{"formula": "Al₃Os₂", "sg": "I4/mmm, #139", "case": "free-standing [100] nanowire (d = 1.06 nm), 20-atom Al₁₂Os₈ repeat unit, axial transport at 300 K", "xc": "PBEsol on rescaled r2SCAN geometries", "remark": "not checked against measurements; functionals differ widely on its moments", "ballistic conductance [G₀]": 8.65, "ballistic conductance normalised to cross-sectional area [×10¹⁵ S/m²]": 0.762, "bulk-normalized ballistic conductance per area": 1.37, "fraction of bulk conductivity at the same constant scattering time": 0.816, "majority-spin ballistic conductance fraction G_maj/(G_maj + G_min) [%]": 47}